{"compound": "IrCp adsorbed on Ir(100)", "method": "optB88-vdW//rev-vdW-DF2", "remark": "the same calculation in rev-vdW-DF2 missed its lab check", "formation energy (reference species: Ir(s), CH4(g), H2(g)) [eV]": 3.88}